Task: estimate the HSE06 hybrid DFT result for wittichenite (Cu₃BiS₃).
Answer: calculated widest DOS gap near the Fermi level EF 1.584 eV and calculated energy gap between occupied and unoccupied states 1.584 eV
As measured, Cu3BiS3 (P212121) has an optical gap of 1.4 eV (direct forbidden Tauc fit, optical absorption).